First-principles data

compound  symmetry  system  method  remark  defect formation energy [eV]
Cd$_{2}$Sn$_{3}$ZnO$_{6}$  Cm  F$_{i}^{0}$, 24-atom supercell, elemental reference states  mBEEF  doubtful: it includes the strain energy of another functional's geometry  -2.9
ordered Sn$_{0.5}$Ge$_{0.5}$  P3m1  Sn$_{i}^{0}$, Ge-rich environment, 36 atoms per supercell  PBEsol  doubtful: the cell, or its vacuum, may be too small for this result  1.0
YIn$_{7}$  Fm$\bar{3}$m  Vac$_{In}^{0}$ (next to 10 In and 2 Y), Y-rich environment, 32 atoms per supercell  HSE06  doubtful: it includes the strain energy of another functional's geometry  0.4
Y$_{2}$Ir$_{3}$AuSi$_{4}$  C222  Vac$_{Si}^{0}$ (site 2 of 3), 40-atom supercell, elemental reference states  HSE06  doubtful: it includes the strain energy of another functional's geometry  2.3
SnGe$_{4}$Si$_{9}$  R3m  Vac$_{Ge}^{0}$ (next to 1 Si and 3 Sn), 42-atom supercell, elemental reference states  PET-OMat-S (machine-learned potential)  -  0.3
HfTi$_{2}$Zn$_{3}$  P4/mmm  Vac$_{Zn}^{0}$ (next to 8 Ti and 6 Zn), 24-atom supercell, elemental reference states  GAM  -  2.7
LiScTl$_{2}$F$_{6}$  Fm$\bar{3}$m  Vac$_{Tl}^{0}$, 40-atom supercell, elemental reference states  MACE-MPA-0 (machine-learned potential)  -  1.7
CoNi$_{3}$Cu$_{4}$  Cmm2  Cu$_{Co}^{0}$, 32-atom supercell, elemental reference states  PBEsol  -  -0.4
Sc4AsBi3  Cmmm  neutral Bi vacancy (site 1 of 2), 32-atom cell, from the pure elements  r²SCAN  -  2.5
EuRu$_{2}$P$_{2}$  I4/mmm  B$_{i}^{0}$, 25-atom supercell, elemental reference states  HSE06  doubtful: it includes the strain energy of another functional's geometry  2.7
Na$_{2}$MnSnBr$_{6}$  R3  Na$_{Sn}^{0}$, 40-atom supercell, elemental reference states  r²SCAN  -  -1.5
Sc$_{2}$Co$_{3}$Al  R$\bar{3}$m  B$_{i}^{0}$, 24-atom supercell, elemental reference states  r²SCAN  -  0.0
TiPt$_{4}$Se$_{10}$  P$\bar{3}$m1  Pt$_{i}^{0}$, 45-atom supercell, elemental reference states  PET-OMat-S (machine-learned potential)  doubtful: it includes the strain energy of another functional's geometry  0.7
Ni$_{3}$CuAl$_{4}$  Pmmm  Ni$_{Cu}^{0}$, 32-atom supercell, elemental reference states  BEEF-vdW  doubtful: it includes the strain energy of another functional's geometry  -1.0
CuCo$_{2}$Te$_{4}$  I4$_{1}$/amd  Cu$_{Co}^{0}$, 28-atom supercell, elemental reference states  r2SCAN+rVV10  -  0.9
Zr$_{3}$Ti$_{4}$NiSi$_{8}$  Pm  Vac$_{Ti}^{0}$ (7-fold site), 32-atom supercell, elemental reference states  LDA  doubtful: it includes the strain energy of another functional's geometry  3.6
ZrTaC2  R-3m  neutral B interstitial, 32-atom cell, from the pure elements  PBEsol  -  2.8
KCdSbCl$_{6}$  P312  K$_{i}^{0}$, 27-atom supercell, elemental reference states  optB88-vdW  doubtful: it includes the strain energy of another functional's geometry  -0.9
Mg$_{3}$RhAl$_{3}$Si$_{2}$  P31m  Mg$_{Al}^{0}$, 54-atom supercell, elemental reference states  PBEsol  -  0.6
TaNbC  P3m1  Ta$_{Nb}^{0}$, 27-atom supercell, elemental reference states  HSE06  doubtful: it includes the strain energy of another functional's geometry  -0.1
Sr3Ca3As4P2  P-62m  neutral Ca-on-Sr antisite, 36-atom cell, from the pure elements  LAK  doubtful: it includes the strain energy of another functional's geometry  0.0
YGaF$_{6}$  Fm$\bar{3}$m  Vac$_{F}^{0}$, 32-atom supercell, elemental reference states  r2SCAN+rVV10  -  6.3
ordered CsMg$_{0.5}$Cd$_{0.5}$Bi  P$\bar{4}$m2  Vac$_{Cs}^{0}$, 24-atom supercell, elemental reference states  r²SCAN  -  1.7
YSc$_{4}$CuS$_{8}$  R3m  Vac$_{Sc}^{0}$ (6-fold site), 28-atom supercell, elemental reference states  PBEsol  -  7.8